First-principles data

Compound, Case, Functional, Remark, Activation energy relative to the separately adsorbed reactants [eV]
surface reaction C2H5* + O* ⟶ C2H4* + OH* on the Cu(111) slab, -, r²SCAN+rVV10//rev-vdW-DF2, the same calculation in rev-vdW-DF2 missed its lab check, 0.77
Ir(111) surface step *Ir(acac)2 + *H → *Ir(acac) + *Hacac, "Hacac: acetylacetone (enol), acac: acetylacetonate", optB88-vdW//rev-vdW-DF2, "the same calculation in rev-vdW-DF2 missed its lab check; the saddle is only one stage's, and another may be higher; the barrier may be too low, as DFT didn't follow the whole path; DFT didn't follow the whole path", 1.07
surface reaction MoOCl4* + Zn* ⟶ MoOCl3* + ZnCl* on the Mo(110) slab, -, optB88-vdW//rev-vdW-DF2, "the same calculation in rev-vdW-DF2 missed its lab check; only an estimate, as no saddle converged", 0.08
surface reaction CH3OH* + F* ⟶ CH3O* + HF* on the Rh(111) slab, -, r²SCAN+rVV10//rev-vdW-DF2, the same calculation in rev-vdW-DF2 missed its lab check; a lower minimum lies just before the saddle; the slab's lower magnetic state isn't used, 0.19
adsorbed Ti(C2H5)Cl3 + adsorbed H → adsorbed TiCl3 + adsorbed C2H6 on Al-terminated Al3Ti(110), -, optB88-vdW//rev-vdW-DF2, the same calculation in rev-vdW-DF2 missed its lab check, 0.82
reaction Ru(dmbd)* + O* → Ru(CH3C(CH)C(CH2)CH3)* + OH* on Ru(10-15), "dmbd: 2,3-dimethylbutadiene", optB88-vdW//rev-vdW-DF2, the same calculation in rev-vdW-DF2 missed its lab check, 1.58
PtCl2(CO)2* + SiCl3* → PtCl(CO)2* + SiCl4* on the Si-terminated PtSi(011) surface (b < a < c), -, rev-vdW-DF2, this method missed its lab check; a pose with a barely broken bond is lower; further bonds break past the saddle, 0.47
reaction Co(Me-amd)2* + H* → Co(Me-amd)* + HMe-amd* on Co/Si-terminated CoSi(100), "HMe-amd: N,N'-dimethylacetamidine, Me-amd: N,N'-dimethylacetamidinate", r²SCAN+rVV10//rev-vdW-DF2, "the same calculation in rev-vdW-DF2 missed its lab check; the energy of spin polarization is rev-vdW-DF2's; the barrier may be too low, as DFT didn't follow the whole path; the barrier may be far too high, as the path may not begin at the reactant's lowest pose; the slab's lower magnetic state isn't used", 1.33
reaction Ti(N(CH3)2)2Cl2* + SiH3* → Ti(N(CH3)2)2Cl* + SiH3Cl* on Si-terminated C54-TiSi2(111), -, RPBE//rev-vdW-DF2, -, 1.25
reaction of adsorbed WF2 with adsorbed H to form adsorbed WF and adsorbed HF on the Si-terminated (112) surface of WSi2 in the tetragonal structure, -, optB88-vdW//rev-vdW-DF2, "the same calculation in rev-vdW-DF2 missed its lab check; the saddle is only one stage's, and another may be higher; DFT didn't follow the whole path", 1.29
reaction of adsorbed Ti(CH3)2Cl2 with adsorbed H to give adsorbed Ti(CH3)Cl2 and adsorbed CH4 on Al-terminated γ-TiAl(110), -, RPBE//rev-vdW-DF2, -, 1.45
ALD surface step NH3* + F* → NH2* + HF* on the Ni-terminated δ-Ni2Si(100) slab (b < a < c convention), -, rev-vdW-DF2, this method missed its lab check, 1.14
surface reaction CHCHCHCHCHO* + O* ⟶ CHCHCHCHCO* + OH* on the Co(0001) slab, -, rev-vdW-DF2, this method missed its lab check, 1.12
the reaction AlH(CH3)2* + TaCl5* → AlH(CH3)2Cl* + TaCl4* on Al-terminated Al3Ta(110), -, rev-vdW-DF2, this method missed its lab check, 0.46
elementary step MoCl5* + H* → MoCl4* + HCl* on hexagonal MoSi2(10-11) with Si termination, -, optB88-vdW//rev-vdW-DF2, "the same calculation in rev-vdW-DF2 missed its lab check; the surface itself rearranges; the saddle is only one stage's, and another may be higher; DFT didn't follow the whole path", 1.51